Calculated properties

amorphous SiO2 with 4.1 OH per nm², loss peak (mostly the Si-O stretch of O bonded to Hf and Si) in the infrared difference spectrum (after less before, reacting groups only, field normal to the surface, 20 cm-1 line width) of the step O-H* + (O)2HfCl2* → (O)3HfCl* + HCl (earlier: HfCl4 binds at O-H and loses Cl as HCl, then the grafted group loses Cl as HCl to another O-H), 1.5 nm² cell
functional: r2SCAN+rVV10
remark: such values missed their lab check in r2SCAN+rVV10; one small patch, and a learned potential made the glass; the product may have lower forms
band position (harmonic approximation): 1122 cm-1

cubic hafnium nitride [#225], nickel incorporated on the nitrogen sublattice (Ni(N))
functional: RPBE on r2SCAN geometries
remark: not checked against measurements
Ni impurity formation energy, referenced to bulk Ni and N2: 4.09 eV

tetragonal ZrCuSi2 (zirconium copper silicide) [#129], r2SCAN structure
functional: DFT-HSE06
resistivity–mean free path product for transport along a, constant-λ approximation: 13.1 ×10⁻¹⁶ Ω m²
product of bulk resistivity and electron mean free path for current along c, with constant mean free path: 23.0 ×10⁻¹⁶ Ω m²
resistivity × mean free path (constant MFP, based on direction-averaged conductivity): 15.3 ×10⁻¹⁶ Ω m²

a-In–Ga–Zn–O with cation ratio In:Ga:Zn = 1:2:1, O atom (bonded to 1 In, 1 Ga and 1 Zn at 1.84 to 2.10 Å), defect-free, quenched sample 3
functional: HSE06 on r2SCAN geometries
remark: such values missed their lab check; a learned potential made the glass
C_Q(¹⁷O): 5.67 MHz

bare alpha-Al2O3 (0001), surface Al atom (bonded to 6 O; 0.7 Å below the adsorbate-free surface's top heavy atom) beside the adsorbed product of the step SiMe3Cl → SiMe3* + Cl*, coverage 0.73 per nm²
functional: r2SCAN+rVV10
remark: the product may have lower forms
minimum bond distance r_min(Al–O): 1.73 angstrom
maximum bond distance r_max(Al–O): 2.14 angstrom

zinc oxide, zinc monovacancy (V(Zn)), net spin 1 μB at charge -1 and 0 μB at charge -2
functional: DFT-HSE06
remark: such values missed their lab check
full width at half maximum of the emission band at 0 K for electron capture at charge -1: 0.45 eV

tetragonal (P42/nmc) HfO2 with Be on 6.25% of the cation sites and compensating vacancies on 3.12% of the O sites, stress-free, one quasi-random Hf30Be2O62 cell
functional: DFT-HSE06
remark: the same calculation in r2SCAN+rVV10 missed its lab check; the tetragonal cell is distorted, and is tetragonal only on average
orientationally averaged static dielectric constant, clamped cell: 31.0
lowest principal clamped static permittivity ε^S: 21.3
intermediate principal static dielectric constant at constant strain: 28.5
ε_max^S (static, largest principal value): 43.3

intermediate in the gas-phase exchange of ligands between Al(CH3)2Cl and AlI3 to give Al(CH3)2I and AlClI2, singlet, with both the old and the new bonds
functional: PW6B95-D3(BJ)//ωB97X-D3(BJ)
remark: not checked against measurements
H − H(separated reactants) at 298 K: -123.7 kJ mol⁻¹